DFT results

amorphous InGaZnO4 of low density (5.53 g/cm³), O atom (neighbours Ga at 1.85 Å (which has 4 O), In at 2.11 Å (4 O), In at 2.12 Å (5 O); 3.86 Å from the defect) at an O vacancy holding one H (charge +1; as H on metal; the missing O was bonded to 2 In and 1 Ga; nearest metals In at 2.0 Å, In at 2.2 Å, Ga at 2.9 Å, Ga at 3.1 Å and Zn at 3.2 Å) | HSE06 on r2SCAN geometries (remark: such values missed their lab check; a learned potential made the glass) | ¹⁷O QCC (C_Q): 4.42 MHz | quadrupolar asymmetry parameter ηQ: 0.41